DD-PBE0 on HSE06 geometries predicts that the P vacancy next to a Mg-for-Ga substitution (VP–MgGa) in zinc-blende GaP (charge -3, spin 1/2, about Cs symmetry, nucleus: P with 4 Ga at 2.35 to 2.45 Å, 2.45 Å from the atom with the most spin, mean of 2 alike) (remark: the isotropic part lacks core polarization) has an isotropic ³¹P hyperfine coupling a of 30.7 MHz and an axial ³¹P hyperfine coupling b (A∥ = a + 2b) of 4.10 MHz.